First-principles data

[HSE06 ΔSCF on r²SCAN+rVV10 geometries] Si(100)-(2×1):H,OH with one of each on every dimer and all OH along the same edge of the row, C atom (in a molecule with no bond to the surface; bonded to 3 H and Si; one of 3 alike) of intact adsorbed SiMe3(NMe2), adsorption density 0.85 nm⁻² (remark: its lab check passed, but had no case like this): core-level C 1s binding energy (from the vacuum level of the adsorbate-free surface, calibrated to one measured line) = 289.18 eV
[optB88-vdW//rev-vdW-DF2] carbon-depositing step COH* → OH* + C* on the (111) face of molybdenum (remark: not checked against measurements): reaction energy (each species adsorbed separately) = -1.27 eV